Calculated properties

HfNbPtS6 [P3m1]
functional: DFT-LDA
formation energy: -1.11 eV atom⁻¹

Ag8SF6 [R-3], +1.5% biaxial strain in the (10-10) plane
functional: PET-MAD-S 1.6 (machine-learned potential)
mean atomic volume: 16.1 Å3/atom